Simulation summary

1. YAsS4 (P-1), at 600 K: r2SCAN+rVV10 frequency below which heat is carried in 100 nm grains (50%) 40 cm-1, frequency below which heat is carried in 100 nm grains (90%) 126 cm-1
2. KNaGeO3 (Pna21): r²SCAN strongest Raman line 464 cm-1, strongest Raman line percent of area 22, strongest Raman line efficiency 42 ×10⁻⁹ per cm per sr, total Raman efficiency 190 ×10⁻⁹ per cm per sr, mean electronic permittivity 2.69
3. CdCs4F12Ni3 (R-3m): r2SCAN+U net moment 0.00 μB per atom
4. Na4O4Ti (P-1): r²SCAN nearest neighbours (Ti–O) 1.81 Å, nearest neighbours (Na–O) 2.29 Å